Calculated properties

When Sc2InSe [P63/mmc] is calculated with hybrid DFT (HSE06), the calculated band gap is 0.00 eV.
When MgS [No. 8] is calculated with MS1, the calculated band gap is 4.42 eV.
We ran hybrid DFT (HSE06) on a slab model of the (110) surface of SnRuSc<sub>2</sub> (~9 Å thick, indexed on the ordered crystal's axes, outermost Ru replaced by Fe) and found that its calculated band gap is 0.00 eV.
When Rb₂KOCl [Cmcm] is calculated with HSE12s, the calculated band gap is 2.47 eV.